{"formula": "Mg2ZnIn8", "sg": "P4/mmm", "xc": "r2SCAN meta-GGA", "hyperbolic spectral bandwidth Δ(ħω) [eV]": 0.00, "mean interband ε″ (800–2500 nm)": 78}